* Na2CO3 (C2/m), +1.5% biaxial strain in the (001) plane: PBEsol+D3(BJ) strain energy 1.924 meV/atom, mean in-plane normal stress in the tension-positive convention 1.853 GPa
* F₂MnO₂V (No. 40): PBE+U E_f -2.67 eV atom⁻¹
* CN₃Zr₄ (No. 221): DFT (LDA) VRH Poisson's ratio 0.235, isotropic aggregate V_P 8.388 km/s, transverse sound velocity v_t of the polycrystalline aggregate 4.935 km/s, Debye temperature (elastic) 715.7 K
* O₆Sn₂SrZn (No. 146): DFT-HSE06 computed band-gap energy 3.38 eV
* Al₅As₄GaSb₂ (No. 1), biaxially strained by +1% in the (100) plane: DFT-PBE strain energy 1.946 meV/atom, mean in-plane normal stress in the tension-positive convention 1.230 GPa
* C15 Fe₂Lu (No. 227), treated as non-magnetic: DFT-PBEsol computed band-gap energy 0.00 eV
* CoHo₁₄Mg₆Rh₃ (No. 8): DFT-PBE E_f -0.33 eV atom⁻¹
* ordered SrMo₀.₅W₀.₅O₄ (No. 82), fixed Ba₂MoWO₈ cell: HSE06@PBE computed band-gap energy 5.78 eV
* Br₆Cs₂PbSn (No. 225): DFT (LDA) average volume per atom 37.7 Å3/atom
* ordered Sn₀.₂₅Si₀.₇₅O₂ (No. 5): rigid-ion Morse (force field) modulus of rigidity (Hill average) 21.66 GPa, VRH-averaged elastic modulus E 37.65 GPa
* ordered ZnGeAs₀.₅P₁.₅ (No. 5): DFT-PBEsol electron effective mass m* 0.22 mₑ
* ordered Sn₀.₂₅Ge₀.₆₂₅Si₀.₁₂₅ (No. 156), under +3.6% shear between [0001] and [112̄0]: DFT-PBE density of electronic states g(E) within roughly 0.2 eV on either side of the Fermi level 0.089 states/eV per atom
* AgRu₃ (No. 221): DFT-r2SCAN net magnetization 0.98 μB per atom
* HfZr2N3 (P2/m): SevenNet-0 (machine-learned potential) compression modulus 267 GPa
* BaO₉Sr₂Ti₃ (No. 164): DFT-PBEsol electron effective mass m* 0.55 mₑ
* Hf3Si3N8 (R3): DFT-PBEsol lattice constant a 9.133 Å, c 6.667 Å, ρ 7.569 g/cm^3, average nearest-neighbor distance 1.803 Å, distance from hafnium to the closest atom in its first coordination shell 1.965 Å, distance from Hf to its farthest first-shell neighbor 2.198 Å